Calculated properties

HSE06 predicts that Cu₂CdSiTe₂S₂ (Fmm2) has a theoretical minimum vertical gap between the valence and conduction bands of 1.26 eV. r²SCAN predicts that Fe6AlGe (P4/mmm) has a heat of formation of -0.13 eV atom⁻¹. r2SCANh predicts that HgP₂ (P6₃/mmc) has a heat of formation of 0.03 eV atom⁻¹. r²SCAN gives TmMgGa (P6̄2m) (remark: 4f moments left out) a magnetization M of 0.00 μB/atom. r²SCAN predicts that TbNi₆Ge₄ (R3̄m) has a B_0 of 151 GPa. a model fitted to full electron-phonon transport (PBEsol, on bands fitted to HSE06's, with spin-orbit coupling) gives BaZnOTe (P6₃mc) an optimised power factor S²σ for hole doping (directional mean, model calibrated on full matrix elements) of 4.0 μW/(cm K²) and a highest direction-averaged electron power factor (PF), modelled by a fit to full matrix elements of 3.2 μW/(cm K²). r²SCAN gives a (010) slab of Sc₂TeSe₂ (Immm) a surface energy per unit area of 0.35 J/m^2. PBEsol, with the gap widened to HSE06's predicts that CdZnSi2P4 (I-4) has an electronic part of the relative permittivity after widening the bandgap to that of HSE06 of 9.6 and an ε_static (E_g widened to the HSE06 value) of 11.7. r2SCAN+rVV10 gives Sr₂PdGa (R3m) an average volume per atom of 33.3 Å³ per atom. r²SCAN gives a (110) slab of Lu₆Mn₂₃ (Fm3̄m) a surface energy per unit area of 1.68 J/m^2. Meep, on r2SCAN gives YTcSi (P4/nmm) a polarization extinction ratio (PER) of the wire grid at 365 nm of 27.6 dB and a transmission of the wire grid at 365 nm of 66 %. r²SCAN gives a (0001) slab of NaBaY(BO₃)₂ (R3̄) (remark: may be polar) a surface energy per unit area of 0.79 J/m^2. r²SCAN gives cadmium tetraphosphide (P2₁/c) an ion-clamped dielectric constant (r²SCAN) of 11.28. HSE06 gives Zn₃Te₂Se (Imm2) a theoretical energy gap of 2.12 eV. r²SCAN gives Ba3Nb2O8 (R-3) a B_0 of 73 GPa. r2SCAN+rVV10 gives a (123) slab of Fe₅Al₆ (Immm) a surface energy per unit area of 1.89 J/m^2.